At the HSE level, Rb2Na4AsP in Pmm2 shows an energy of mixing from RbNa2P and RbNa2As in the Pmmn structure of 1.047 meV/atom.